DFT results

When the manganese gold telluride MnAuTe$_{4}$ (P2/m) is calculated with r²SCAN+rVV10, the ω$_{p}$ is 3.02 eV, the v$_{F}$,rms is 5.64 ×10⁵ m/s, the λ × ρ$_{0}$ is 32.2 ×10⁻¹⁶ Ω m², the minimum unscreened plasma frequency is 2.71 eV, the largest principal value of ω$_{p}$ is 3.31 eV and the resistivity–mean free path product along the best axis is 27.0 ×10⁻¹⁶ Ω m². When rhombohedral Fe$_{2}$(SO$_{4}$)$_{3}$ is calculated with r²SCAN+U, the number of electrons in occupied 3d states per Fe atom is 5.6, the centroid of the occupied Fe 3d PDOS (E$_{VBM}$ = 0) is -5.88 eV, the number of electrons in occupied 3p states per S atom is 1.2, the centroid of the occupied S 3p PDOS (E$_{VBM}$ = 0) is -6.22 eV, the number of electrons in occupied 2p states per O atom is 4.9 and the centroid of the occupied O 2p PDOS (E$_{VBM}$ = 0) is -2.98 eV.